Computed values

1. unmodified GaN (10-10) surface, ordered monolayer of the phosphonic acid C11H26NO3P (R-PO(OH)2 → RPO3H* + H*, R = 11-aminoundecyl, H* on a surface anion): r2SCAN+rVV10 on rev-vdW-DF2 geometries (remark: not checked against measurements; a small difference, which magnifies errors; at one density or more, protons moved, so the layer isn't quite the equation's product) reaction energy per added molecule (on going from 2.43 to 3.04 per nm², negative if favourable) -6.9 eV, reaction energy per added molecule (on going from 3.04 to 4.06 per nm², negative if favourable) -2.9 eV
2. clean nickel (111) surface, ordered monolayer of the thiol C6H6S (R-SH → RS* + ½ H2, R = phenyl): rev-vdW-DF2 (remark: not checked against measurements; a small difference, which magnifies errors; at one density or more, a ring has leant over, and binds through its carbons) reaction energy per added molecule (on going from 3.21 to 3.85 per nm², negative if favourable) -1.6 eV, reaction energy per added molecule (on going from 3.85 to 4.81 per nm², negative if favourable) -1.5 eV
3. unmodified RuO2 (110) surface, ordered monolayer of the amine C6H7N (R-NH2 → RNH2*, R = phenyl): BEEF-vdW on rev-vdW-DF2 geometries (remark: not checked against measurements; r2SCAN+rVV10's magnetism here may be an artefact; a small difference, which magnifies errors; at one density or more, without spin, though the layer may be magnetic) reaction energy per added molecule (on going from 2.55 to 3.40 per nm², negative if favourable) -0.8 eV, reaction energy per added molecule (on going from 3.40 to 5.10 per nm², negative if favourable) 0.6 eV
4. pristine m-HfO2(001), ordered monolayer of the phosphonic acid C6H2F5O3P (R-PO(OH)2 → RPO3H* + H*, R = pentafluorophenyl, H* on a surface anion): r2SCAN+rVV10 on rev-vdW-DF2 geometries (remark: not checked against measurements; the surface may rebuild to a lower form; a small difference, which magnifies errors; at one density or more, protons moved, so the layer isn't quite the equation's product; at one density or more, includes a rearrangement of the surface; at one density or more, the reference surface relaxed to a lower form) reaction energy per added molecule (on going from 1.90 to 2.53 per nm², negative if favourable) -3.8 eV
5. clean rutile SnO2 (110) surface, ordered monolayer of the alcohol C12H26O (R-OH → RO* + H*, R = dodecyl, H* on a surface anion): optB88-vdW on rev-vdW-DF2 geometries (remark: not checked against measurements; sensitive to the slab's thickness; a small difference, which magnifies errors) reaction energy per added molecule (on going from 2.33 to 3.11 per nm², negative if favourable) -2.7 eV
6. bare wurtzite ZnO(10-10), ordered monolayer of the alcohol C4H10O (R-OH → RO* + H*, R = butyl, H* on a surface anion): rev-vdW-DF2 (remark: not checked against measurements; a small difference, which magnifies errors; at one density or more, protons moved, so the layer isn't quite the equation's product) reaction energy per added molecule (on going from 2.98 to 3.98 per nm², negative if favourable) -1.7 eV, reaction energy per added molecule (on going from 3.98 to 4.47 per nm², negative if favourable) -1.3 eV
7. bare monoclinic ZrO2(001), ordered monolayer of the sulfonic acid C10H5F17O3S (R-SO3H → RSO3* + H*, R = 1H,1H,2H,2H-perfluorodecyl, H* on a surface anion): optB88-vdW on rev-vdW-DF2 geometries (remark: not checked against measurements; the surface may rebuild to a lower form; a small difference, which magnifies errors; at one density or more, includes a rearrangement of the surface) reaction energy per added molecule (on going from 1.86 to 2.48 per nm², negative if favourable) -3.9 eV, reaction energy per added molecule (on going from 2.48 to 3.73 per nm², negative if favourable) -4.2 eV
8. 4H-SiC(0001), with one OH on each top Si atom, ordered monolayer of the silanetriol C7H10O3Si (O-H* + R-Si(OH)3 → O-Si(OH)2R* + H2O, R = benzyl): rev-vdW-DF2 (remark: not checked against measurements; on the hexagonally stacked one of this polytype's two terraces; the silanes aren't cross-linked; a small difference, which magnifies errors) reaction energy per added molecule (on going from 3.49 to 4.07 per nm², negative if favourable) 0.2 eV, reaction energy per added molecule (on going from 4.07 to 4.88 per nm², negative if favourable) 3.3 eV
9. unmodified RuAl (110) surface, ordered monolayer of the thiol C11H22S (R-SH → RS* + ½ H2, R = undec-10-enyl): optB88-vdW on rev-vdW-DF2 geometries (remark: not checked against measurements; r2SCAN+rVV10's magnetism here may be an artefact; a small difference, which magnifies errors) reaction energy per added molecule (on going from 3.19 to 3.99 per nm², negative if favourable) -3.9 eV, reaction energy per added molecule (on going from 3.99 to 5.32 per nm², negative if favourable) -2.6 eV
10. clean palladium (111) surface, ordered monolayer of the amine C8H19N (R-NH2 → RNH2*, R = octyl): BEEF-vdW on rev-vdW-DF2 geometries (remark: not checked against measurements; r2SCAN+rVV10's magnetism here may be an artefact; a small difference, which magnifies errors) reaction energy per added molecule (on going from 3.81 to 4.36 per nm², negative if favourable) -0.5 eV, reaction energy per added molecule (on going from 4.36 to 5.09 per nm², negative if favourable) 0.0 eV
11. bare Al(111), ordered monolayer of the phosphonic acid C7H9O3P (R-PO(OH)2 → RPO3H* + ½ H2, R = benzyl): rev-vdW-DF2 (remark: not checked against measurements; a thicker slab binds a little more weakly; a small difference, which magnifies errors) reaction energy per added molecule (on going from 3.63 to 4.15 per nm², negative if favourable) -2.3 eV, reaction energy per added molecule (on going from 4.15 to 4.84 per nm², negative if favourable) -1.8 eV
12. clean ruthenium (0001) surface, ordered monolayer of the phosphonic acid C6H6F9O3P (R-PO(OH)2 → RPO3H* + ½ H2, R = 1H,1H,2H,2H-perfluorohexyl): r2SCAN+rVV10 on rev-vdW-DF2 geometries (remark: not checked against measurements; a small difference, which magnifies errors) reaction energy per added molecule (on going from 2.27 to 2.65 per nm², negative if favourable) -4.1 eV, reaction energy per added molecule (on going from 2.65 to 3.17 per nm², negative if favourable) -4.1 eV